Calculated properties

Co2Pt2NiAl(110) slab (P4mm), 5.7 Å thick film / r2SCAN (remark: doubtful) / average DOS within approximately ±0.2 eV of the Fermi level: 0.746 states/eV per atom / electron spin polarization in an energy window around EF: -40.75 %